1. TiMoCu (P4/nmm, tetragonal): r2SCAN V/N 14.5 Å³/atom